compound & symmetry & system & theory & remark & isotropic ¹¹⁹Sn hyperfine coupling constant A_iso [MHz] & anisotropic ¹¹⁹Sn hyperfine coupling constant b (A∥ = a + 2b) [MHz] \\
\hline
rutile tin dioxide & P42/mnm & Nb–In defect pair (Nb(Sn)–In(Sn)), charge +1, spin 1/2, about Cs symmetry, nucleus: Sn with 6 O at 2.05 to 2.11 Å, 4.9 Å from the atom with the most spin, mean of 2 alike & HSE06 & the isotropic part lacks core polarization & 12.8 & -0.64 \\